1. Rb4Au2O [P-1, triclinic]: r2SCAN calculated widest gap near the Fermi level 0.797 eV, calculated gap between filled and empty levels 0.797 eV
2. Cu9ZnGa2 [P4/mmm, tetragonal], neutral antisite Zn on the Cu sublattice (site 1 of 4), 48-atom cell: r2SCAN density of states within about 0.4 eV of the Fermi level 0.275 states/eV per atom
3. ZrSn3S4Se4 [C2/m, monoclinic]: PBEsol bulk modulus 36 GPa
4. Tl2ZnF4 [I4/mmm, tetragonal]: LDA mean electron effective mass 0.43 m_e
5. Fe2Pd8Pt [C2/m, monoclinic]: AM05 net magnetic moment 0.83 μB/atom
6. Sr2Au4InGa3 [P-4m2, tetragonal], neutral Sr vacancy, 30-atom cell: PBEsol density of states within about 0.4 eV of the Fermi level 0.451 states/eV per atom
7. W2FeB2 [P4/mbm, tetragonal]: SevenNet-l3i5 (machine-learned potential) formation energy -0.40 eV/atom
8. lizardite-1T (Mg3H4Si2O9), sheet, 2 layers: r²SCAN+D3(BJ) (remark: doubtful) ionization energy 0.77 eV
9. W2SeTe3 [Pm]: LDA density of states within about 0.2 eV of the Fermi level 0.223 states/eV per atom
10. Cu2STe [I-42d, tetragonal]: PET-OMAD-S (machine-learned potential) formation energy -0.10 eV/atom
11. Pb8Se5S [C2/m, monoclinic]: SevenNet-l3i5 (machine-learned potential) formation energy -0.38 eV/atom
12. Ta4CS5 [C2/m, monoclinic]: PET-OMAD-S (machine-learned potential) formation energy -1.06 eV/atom